Calculated properties

the gas-phase ion-pair formation e⁻ + BF3(PMe3) → BF2(PMe3)⁺ + F⁻ + e⁻ was studied in CCSD(T)//ωB97X-D3(BJ) (remark: not checked against measurements), where its thermochemical threshold at 0 K equals 8.46 eV.